At the DFT (r2SCAN) level, α-bismuth triborate shows a formation energy of -2.29 eV per atom.
At the DFT (PBE) level, AlPdLi2 (space group F-43m, #216) shows a formation energy of -0.53 eV per atom.
According to HSEsol, Li4Sr3Ge2N6 (space group C2/m) has a formation energy of -0.69 eV per atom.
According to DFT (PBEsol), V15Bi (space group Fm-3) has a formation energy of 0.04 eV per atom.
At the r2SCAN0 level, K3Sm(PO4)2 (space group P21/m) shows a formation energy of -2.88 eV per atom.
At the DFT (r2SCAN) level, CsFe(CO3)2 (space group P-3) shows a formation energy of -1.61 eV per atom.
At the DFT (r2SCAN) level, Ruddlesden–Popper Ti3La2Na2O10 shows a formation energy of -3.29 eV per atom.
According to DFT (PBE), MgNd2SiO6 (space group Fm-3m, #225) (without spin polarization) has a formation energy of -3.03 eV per atom.
According to DFT (PBE), PdIrCo6 (space group Fm-3m, #225) has a formation energy of 0.05 eV per atom.
At the DFT (r2SCAN) level, ZnKN (space group P63/mmc, #194) shows a formation energy of -0.03 eV per atom.
At the r2SCAN+U level, Co2BaO4 (space group I-4, #82) shows a formation energy of -1.68 eV per atom.
At the r2SCAN+rVV10 level, Cs2ZnPdF6 (space group I4/mmm) shows a formation energy of -2.48 eV per atom.
At the DFT (r2SCAN) level, Fe2ScSi2 (space group I4/mmm, #139) (without spin polarization) shows a formation energy of -0.43 eV per atom.
At the r2SCAN+rVV10 level, SnCs2O2S (space group Cmcm, #63) shows a formation energy of -1.69 eV per atom.
At the r2SCAN+U level, NaCuNiF6 (space group P312) shows a formation energy of -2.22 eV per atom.
According to DFT (PBE), SnIrNb (space group F-43m, #216) has a formation energy of -0.53 eV per atom.